Simulation summary

The (100) facet of tetragonal hafnia [P4₂/nmc] (3.6 Å thick layer) was studied in HSE06@PBE, where its ionization potential equals 7.38 eV.
The (010) surface of NaNO2 [Imm2] (11.0 Å film) was studied in r²SCAN, where its ionization potential equals 6.60 eV.
A Tl dopant on a Cd site (Tl_Cd) in a sheet of cadmium iodide (1 out of 12) was studied in rSCAN, where its ionization potential equals 6.15 eV.
Within revPBE+D3(BJ), an isolated sheet of rhombohedral indium monoselenide [R3m] (2-layer-thick film) is found to have an ionization potential of 5.55 eV.
The (112̄0) facet of rhombohedral caesium oxide [R3̄m] (10.7 Å thick layer) was studied in AM05, where its ionization potential equals 1.44 eV.
Within rev-vdW-DF2, a sheet of SiH [P-3m1] (3 layers) is found to have an ionization potential of 5.31 eV.
An isolated sheet of monoclinic Bi₃SbTe₆ [Cm] (layer count 1) was studied in r²SCAN+D4, where its ionization potential equals 5.38 eV.
A sheet of VReSeS3 was studied in HSE (remark: doubtful), where its ionization potential equals 5.74 eV.
The (110) facet of cubic indium nitride [F4̄3m] (14.3 Å thick layer) was studied in RPBE, where its ionization potential equals 5.01 eV.
Within r²SCAN+D4, an isolated sheet of monoclinic BiSb₃Se₃Te₃ [Cm] (2-layer-thick film) is found to have an ionization potential of 4.88 eV.
Within r²SCAN, the (110) facet of cubic Sr₂HfSiO₆ [Fm3̄m] (8.2 Å thick layer) is found to have an ionization potential of 5.33 eV.
Within PBE+D3, an isolated sheet of monoclinic BiSb₃Te₆ [Cm] (layer count 1) is found to have an ionization potential of 5.02 eV.
Within GGA-PBE, the (100) facet of polar orthorhombic zirconium dioxide (10.5 Å thick layer) is found to have an ionization potential of 7.46 eV.
Within GGA-PBEsol, a slab model of the (110) surface of aluminum arsenide (~8 Å thick, outermost As replaced by Sb) is found to have an ionization potential of 4.73 eV.
A sheet of In3AlGa2S3Se3 [Cm] (2 layers) was studied in PBEsol+D3 (remark: doubtful), where its ionization potential equals 5.03 eV.
Within r²SCAN+D3(BJ)-ATM, the (112̄0) facet of rhombohedral Cd₃Hg₂S₃Se₂ [R3m] (4.3 Å thick layer) is found to have an ionization potential of 5.87 eV.
A sheet of YScCl6 [R3] (2 layers) was studied in GGA-PBE (remark: doubtful: the reference from which the result counts may be unsound), where its ionization potential equals 8.31 eV.
The (100) facet of monoclinic SnGe₅ [C2/m] (H-terminated 12.5 Å slab) was studied in GGA-PBE, where its ionization potential equals 4.27 eV.
Within r²SCAN, an isolated sheet of hexagonal TiSSe [P6₃mc] (layer count 1) is found to have an ionization potential of 6.49 eV.
Within DFT-LDA, the (0001) facet of phenacite-type germanium nitride (4.6 Å thick layer) is found to have an ionization potential of 6.35 eV.
The (112̄0) facet of trigonal SnSi₂Ge₃ [P3m1] (H-terminated 4.1 Å slab) was studied in WC, where its ionization potential equals 4.94 eV.
Within HSE06@PBE, the (112̄0) facet of rhombohedral LaAgO₂ [R3̄m] (5.8 Å thick layer) is found to have an ionization potential of 5.03 eV.
Measurements on SiO2 (amorphous) find an ionisation energy of 9.4 eV. Within RPBE, the (001) facet of stishovite (silica) [P4₂/mnm] (6.7 Å thick layer) is found to have an ionization potential of 6.68 eV.
Within GGA-PBEsol, the (100) facet of orthorhombic TiSnO₄ [Pmn2₁] (4.6 Å thick layer) is found to have an ionization potential of 6.07 eV.
The (112̄0) facet of rhombohedral Ge₃Si [R3m] (H-terminated 5.9 Å slab) was studied in HSE06@PBE, where its ionization potential equals 4.98 eV.
Within PBE+rVV10L, an isolated sheet of In₅GaTeSe₅ (remark: doubtful) is found to have an ionization potential of 5.60 eV.
Within r²SCAN, the (111) facet of silicon (H-terminated 9.5 Å slab) is found to have an ionization potential of 4.99 eV.
The (11-20) surface of Al2PAs [R3m] (9.9 Å film) was studied in GGA-PBE, where its ionization potential equals 5.48 eV.
The (110) facet of rock-salt lithium hydride (12.6 Å thick layer) was studied in PBE+D4, where its ionization potential equals 4.30 eV.
The (110) facet of chalcopyrite copper gallium diselenide (4.0 Å thick layer) was studied in HSE06+D3(BJ), where its ionization potential equals 6.25 eV.
Within revTPSS, the (100) facet of orthorhombic GeSc₂Se₂Te₂ [Imm2] (8.4 Å thick layer) is found to have an ionization potential of 4.46 eV.
The (010) facet of monoclinic TaNbO₅ [P2₁/m] (3.8 Å thick layer) was studied in GGA-PBEsol, where its ionization potential equals 6.77 eV.